| Formula | Symmetry | System | Theory | Remark | Result |
|---|---|---|---|---|---|
| SrGa2As2 | P2/m | Ge on As's site, site 2m at 0.45 0 0.25, in the growth that favours it most | r2SCAN with HSE06 band edges | - | defect formation energy E^f for a mid-gap Fermi level 0.04 eV |
| rutile GeO2 | - | C-for-O substitution | hybrid DFT (HSE06) | further charges may be stable | zero-phonon line for hole capture in charge state -1 2.13 eV; lattice relaxation energy for hole capture by the -1 charge state 0.91 eV; average vibrational quantum for hole capture by a center of charge -1 76 meV; Huang–Rhys factor S (lower bound, hole capture, q = -1) 12.0; ΔEb (classical, nonradiative hole capture, q = -1) 0.41 eV; peak emission energy Eem for hole capture at charge -1 (if radiative) 1.23 eV |
| stronadelphite (Sr5(PO4)3F) | - | (10-11)-oriented surface, half a plane of O termination above Sr, half a plane of O and O, from the bulk band edges | DFT (r2SCAN) | - | ionization energy 5.92 eV |
| tetragonal Mn3Ge(101) surface | - | half a plane of Mn termination above Mn and Ge | DFT (r2SCAN) | - | surface formation energy 1.87 J m⁻² |
| Sb2S6O21 | P-1 | self-trapped hole (STH) | r2SCAN+rVV10 | - | polaron binding energy 1.20 eV; energy level above the valence band maximum 2.86 eV; lattice deformation energy 1.66 eV |
| PtSe(100) surface | P4_2/mmc | half a plane of PtSe2 termination above Pt | DFT (r2SCAN) | - | Δz of surface Pt (positive away from the slab center) -0.44 Å; Δz of surface Se (positive away from the slab center) -0.18 Å |
| ErCu4Al8(101) surface | I4/mmm | half a plane of Al termination above Al and Cu2Al2 and, on the other side, half a plane of Al termination above ErCu2Al2 | DFT (r2SCAN) | - | average surface energy 1.29 J m⁻²; average isotropic surface stress (positive = tensile) 2.0 N/m |
| GdDyO3 | Ia-3 | random alloy | DFT (r2SCAN) | - | formation energy per atom -3.81 eV per atom |